Simulation summary

We ran r2SCAN+rVV10 shifted to the HSE06 gap on CuAlI2Br2 (C2) and found that its refractive index at 589 nm (at 11° from a) is 2.00, its refractive index at 589 nm (along b) is 2.02 and its refractive index at 589 nm (at 33° from c) is 2.03.
When the 119Sn Mössbauer spectrum of Y5Ga2Sn (I4/mcm) is calculated with r2SCAN meta-GGA, the isomer shift against CaSnO3 or SnO2 (Sn) is 1.69 mm/s, the quadrupole splitting (Sn) is -0.16 mm/s, the field gradient Vzz (Sn) is 1.98 ×10²¹ V/m² and the field gradient's asymmetry (Sn) is 0.00.
When TlInS2 (R-3m) is calculated with r2SCAN meta-GGA, the mean Bader basin volume (Tl) is 28.8 Å³, the mean Bader basin volume (In) is 15.4 Å³ and the mean Bader basin volume (S) is 26.4 Å³.
When InIBr2 (P-1) is calculated with r2SCAN meta-GGA, the r2SCAN gap without the coupling is 2.28 eV.